Calculated properties

| Crystal | Symmetry | Case | Functional | Remark | Result |
|---|---|---|---|---|---|
| gaseous W(NO)⁺ | - | quintet, cation of: nitrosyltungsten | PBE0-D3(BJ)//ωB97X-D3(BJ) | the singlet is spin-contaminated, so the true gap may differ much; a ground state's spin is unsure | ΔE(quintet → singlet) excluding zero-point energy 0.43 eV |
| vacuum-separated HfO2 (-111) slab containing 2 cation layers and constructed from the monoclinic structure (space group P21/c) | - | 4 O per face in a 44 Å² surface unit cell, each replaced with 2 F | r2SCAN+rVV10 | not checked against measurements; it may have no barrier to the lower form; only metastable | average bond length in cation layer 1 from the surface (averaged over both surfaces) 2.078 Å |
| Cl-terminated Si(001)-(2×1) with one subsurface Ge atom directly below the reaction site | - | reaction H(g) + Cl* → HCl(g) (abstraction by a radical) at a surface Si atom, periodic surface cell, 2.36 nm² | rev-vdW-DF2//r2SCAN+rVV10 | not checked against measurements | binding energy before reaction (negative if bound) -0.05 eV; energy of reaction between isolated reactants and isolated products -0.48 eV; E(adsorbed products) − E(separated reactants), before desorption -0.69 eV; desorption energy of the gaseous product 0.21 eV |
| Ga dangling-bond centre with two As and one O neighbours near the interface of Al2O3 and cation-terminated In0.5Ga0.5As(001) | - | 0.5 Å into the In0.5Ga0.5As from interface 1, the upper cation-terminated (001) face of In0.5Ga0.5As against Al2O3, total charge +1, reaction: Ga-H → bare Ga + H in a nearby bond | HISS | one path at one site in one model; the bonds that change differ from those named; a higher saddle may be missing; not checked against measurements | energy of the transition state relative to the neutral passivated site alone and a hole at the valence edge of In0.5Ga0.5As 1.56 eV |
| adlayer of N(CH3)2 on the Al termination of Al3Ti(110) | - | cell cross-section 1.4 nm^2 | RPBE//rev-vdW-DF2 | not checked against measurements | adlayer formation energy per adsorbate at 0.7 nm⁻², from CH4(g), NH3(g) and H2(g) 1.78 eV; adlayer formation energy per adsorbate at 1.4 nm⁻², from CH4(g), NH3(g) and H2(g) 1.79 eV; adlayer formation energy per adsorbate at 2.1 nm⁻², from CH4(g), NH3(g) and H2(g) 1.84 eV; adlayer formation energy per adsorbate at 2.9 nm⁻², from CH4(g), NH3(g) and H2(g) 1.94 eV; adlayer formation energy per adsorbate at 3.6 nm⁻², from CH4(g), NH3(g) and H2(g) 2.06 eV; adlayer formation energy per adsorbate at 4.3 nm⁻², from CH4(g), NH3(g) and H2(g) 2.18 eV |
| Langmuir–Hinshelwood step H2* + F* → HF* + H* on Al-terminated Al3Ta(110) | - | - | rev-vdW-DF2 | not checked against measurements | reaction energy relative to isolated adsorbed species, without coadsorbate interactions 1.51 eV |
| reaction SiC* → C* + Si* on Si-terminated CoSi2(111) | - | - | RPBE//rev-vdW-DF2 | - | activation energy from the adsorbed reactant 1.00 eV |
| zinc-blende InP | F-43m | Nb on In's site, neutral, 2 unpaired electrons, 1e20 defects/cm³ | PBEsol (partly with r2SCAN force constants) + T-matrix and Boltzmann transport | the same calculation in r2SCAN missed its lab check; leaves out scattering by the defect's spin or reorientation; from a small supercell, whose images affect the defect strongly | lattice thermal conductivity κL at 200 K 43.4 W m⁻¹ K⁻¹; lattice thermal conductivity κL at 400 K 22.4 W m⁻¹ K⁻¹; lattice thermal conductivity κL at 600 K 14.3 W m⁻¹ K⁻¹ |
| cubic Cu | Fm-3m | In impurity on the (111) surface, unreconstructed vicinal (332) surface, close-packed B-type steps (triangular microfacet), terrace width 11.7 Å, one In atom per 7.6 Å of step length | DFT-PBEsol | not checked against measurements; sensitive to the k-mesh | step-edge binding energy Eb (most favourable terrace site to most favourable step site, positive for attraction to the step) 0.18 eV; change in step energy per unit length on moving In from the terrace to the step -23 meV/Å; log10 of the step-to-terrace site occupancy ratio (most stable site of each, dilute Boltzmann estimate at 25 °C) 3.0; log10 of the step-to-terrace site occupancy ratio (most stable site of each, dilute Boltzmann estimate at 200 °C) 1.9; log10 of the step-to-terrace site occupancy ratio (most stable site of each, dilute Boltzmann estimate at 400 °C) 1.3 |
| amorphous InGaZnO4 with 6.9 OH per nm² | - | reaction O-H* + Si(OEt)4 → O-Si(OEt)3* + EtOH (first ligand exchange), 1.16 nm² cell | r2SCAN+rVV10 | not checked against measurements; one patch of a glass that a learned potential made | energy of reaction between isolated reactants and isolated products -1.11 eV; ΔE_rxn from the separated reactants to the separated products, at the most favourable site found -1.16 eV; E(adsorbed products) − E(separated reactants), before desorption -1.83 eV; desorption energy of the gaseous product 0.72 eV |
| gaseous TaH2Cl2 | - | name: dichlorodihydridotantalum | B2GP-PLYP-D3(BJ)//ωB97X-D3(BJ) | not checked against measurements | vertical ionisation energy (VIE) 7.88 eV; adiabatic ionization energy 7.65 eV; VEA 0.99 eV; EA (adiabatic) 1.29 eV; vertical photodetachment energy of the anion 1.71 eV |
| aqueous-phase Si–N bond cleavage by H2O, aided by F⁻, in the SiN_x model cluster SiF3-N(SiH3)2 | - | 3 extra explicit H2O, [etchant] = 1 M, associative pathway | LC-ωPBE-D3(BJ)/SMD//B3LYP-D4 | this method missed its lab check; no saddle was found, so a constrained structure stands in for it; in ωB97M-V/SMD it lies below a neighboring minimum, so is no barrier from that side | activation free energy from the separated reactants to the first transition state (Si–F bond formation) at 25 °C 28.6 kJ mol⁻¹ |
| surface decomposition of SiH2F2* to SiHF2* + H* on the Si termination of Mo3Si(110) | - | - | harmonic transition-state theory on RPBE//rev-vdW-DF2 | no saddle was found on the path | log10 of the forward rate coefficient in s⁻¹ at 200 °C 9.2; log10 of the forward rate coefficient in s⁻¹ at 300 °C 10.0; log10 of the forward rate coefficient in s⁻¹ at 400 °C 10.6; log₁₀ of the surface reaction probability per collision from the gas phase at 300 °C -0.2 |
| lone rhodium atom on a free-standing one-layer GaSe membrane with one missing Se atom in the top face | - | transition-state structure for through-plane migration across the sheet | r2SCAN+rVV10 | - | Δz from the sheet mid-plane (positive upward) -2.79 Å; net atomic charge of Rh from Bader analysis -0.04 e; local magnetic moment on the Rh atom from Hirshfeld partitioning 0.79 μ_B; net spin moment 1 μ_B; shortest Rh–Ga interatomic distance 2.28 Å; shortest Rh–Se interatomic distance 2.39 Å |
| gas-phase dissociation GaMe2(nPr) → GaMe2 + nPr | - | - | PBE0-D3(BJ)//ωB97X-D3(BJ) | not checked against measurements | energy required to break the bond at T = 0 K 2.93 eV |
| glassy HfOF2 | - | reaction Hf* + 4 F* + 4 Hhfac(g) → Hf vacancy + Hf(hfac)4(g) + 4 HF(g) at a top Hf atom (originally bonded to 6 F), 1.39 nm^2 surface supercell | r2SCAN+rVV10 | this method missed its lab check on which materials etch; one site of one small amorphous model | overall reaction energy, normalised to the number of atoms removed 2.22 eV |
| gaseous ReCl4 | - | - | ωB97M(2)//PBE0-D3(BJ) | a ground state's spin is unsure | energy of the doublet relative to the quartet 8.8 kJ/mol |
| a Si dangling bond (backed by three Si) near the interface of Al2O3 on Si(001) | - | 0.6 Å into the Si from interface 2, the lower (001) face of Si against Al2O3 | hybrid DFT (HSE06) | one site in one model | net spin magnetic moment in charge state +1 0.00 μ_B; shortest bond length of the Si atom, to Si, charge state +1 2.282 Å; IAO charge of the Si atom, charge state +1 0.21 e |
| peroxide state of self-trapped holes (charge +2) in amorphous In-Zn oxide with cation ratio In:Zn = 1:1 | - | mean value for sites at the upper edge of the valence band | HSE06 (relaxed in HSE06) | a learned potential made the glass; not checked against measurements, and a related check on crystals missed; the sites that gave a value needn't be typical | correlation energy U -0.85 eV |
| GaAs | - | bromine replacing arsenic, charge +2, defect conc. 1E20 cm-3, w/o free-carrier scattering | HSE06 (partly with r2SCAN force constants) + T-matrix and Boltzmann transport | the same calculation in r2SCAN missed its lab check on dopants that give free carriers; the defect's scattering is probably a little low | lattice thermal conductivity at room temperature with defect scattering from force-constant changes only 25.5 W m⁻¹ K⁻¹ |
| the gas-phase dissociative ionization e⁻ + Ga(EtCp)Me2 → GaMe2⁺ + EtCp + 2 e⁻ | - | - | B2GP-PLYP-D3(BJ)//ωB97X-D3(BJ) | not checked against measurements | 0 K thermochemical threshold energy 8.91 eV |
| the product complex of the gas-phase protolysis Rh(MeCp)(chd) + HCl → Rh(chd)Cl + MeCpH | - | singlet; MeCpH: 1-methylcyclopentadiene, chd: 1,3-cyclohexadiene | ωB97M-V//ωB97X-D3(BJ) | not checked against measurements | ΔH(298 K) relative to separated reactants -10.7 kJ mol⁻¹ |
| the reaction Hf(NH3)Cl2* → HfCl2* + NH3* on HfN(100) | - | - | non-spin-polarized r2SCAN+rVV10//rev-vdW-DF2 in VASP | the same calculation in rev-vdW-DF2 missed its lab check; these minima needn't be the lowest | Ea (forward, from the last local minimum before the TS) 0.918 eV; reverse activation barrier from the local minimum immediately after the transition state 0.439 eV |
| unsaturated Ge bond with Ge_2Si back-bonds near the SiO2/Si0.25Ge0.75(001) interface, Si0.25Ge0.75 being strain-free | - | 0.5 Å into the Si0.25Ge0.75 from interface 2, total charge 0, reaction: Ge• + H2O → Ge-OH + H | DFT (r2SCAN) | one path at one site in one model; the released atom ends up bonded, not free; not checked against measurements | EIS relative to neutral DB + H2O(g) -0.20 eV; apparent reaction barrier measured from the isolated neutral dangling bond and gaseous H2O 1.20 eV; formation energy of the final state from the neutral dangling bond and gas-phase H2O 0.37 eV |
| adsorption structure of TaCl5 on bare, non-hydroxylated β-Ga2O3(010) | - | non-dissociative adsorption, θ = 0.73 nm⁻² | r2SCAN+rVV10 | partly dissociated, with a bond stretched by over 18%; the surface is metastable, as it has a lower form; at best metastable, as a reacted form is lower in r2SCAN+rVV10 | shortest interfacial Cl-Ga bond, adsorbate Cl to substrate Ga 2.21 Å; shortest interfacial Ta-O bond, adsorbate Ta to substrate O 1.94 Å; maximum change in Ta–Cl bond length upon adsorption 0.556 Å |
| symmetric Σ59 [11-2] (7-13) tilt grain boundary of fcc-Ag | - | - | DFT-PBEsol | the same calculation in r2SCAN missed its lab check | EGB 0.701 J/m2 |
| amorphous In-Ga oxide (In:Ga = 1:1) | - | Ga atom (bonded to 6 O at 1.91 to 2.12 Å), defect-free, quenched sample 2 | r2SCAN with semicore states | such values missed their lab check; a learned potential made the glass | nuclear quadrupole coupling constant C_Q of ⁷¹Ga 8.4 MHz |
| (Ca, Si) co-doped layered hexagonal AlN with 25% Ca and 25% Si on the cation sites, layers held flat | - | fully relaxed Al24Ca12Si12N48 supercell, one special quasi-random structure | r2SCAN+rVV10 | not checked against measurements | energy referenced to the wurtzite polymorph 318.6 meV per formula unit |
| the gas-phase reaction Ir(allyl)(cod) + NH3 → Ir(NH2)(cod) + propene | - | cod: 1,5-cyclooctadiene | transition-state theory on ωB97M(2)//PBE0-D3(BJ) | not checked against measurements; the saddle lies below the separated products; a species has a lower, rearranged form; the barrier from the reactants' complex may be much higher | log10 of the effective first-order rate constant in s⁻¹ for 100 Pa of coreactant at 200 °C -5.1; log10 of the effective first-order rate constant in s⁻¹ for 100 Pa of coreactant at 300 °C -3.9; log10 of the effective first-order rate constant in s⁻¹ for 100 Pa of coreactant at 400 °C -3.0 |
| HNO3(aq) | - | singlet, protonated at O; ligand, in any protonation state: nitrate | B3LYP-D4/C-PCM with no outer waters | - | O–H bond length for the most positively charged H 0.982 Å; vibrational ZPE 68.2 kJ mol⁻¹ |
| unpassivated, adsorbate-free p(2x2) Ge(100) with asymmetric surface dimers | - | reaction AsH3 → AsH2* + H*, simulation cell cross-section 1.28 nm² | r2SCAN+rVV10 | not checked against measurements | ΔEr for forming the adsorbed products from the non-interacting reactants -1.56 eV |
| Cu at the (11-21)[1-100] symmetric tilt grain boundary in hcp Ru | - | one solute atom per 0.84 nm² | DFT-PBEsol | the same calculation in r2SCAN missed its lab check | segregation energy at the most stable site, relative to a substitutional site in bulk Ru (negative = favorable segregation) -0.56 eV |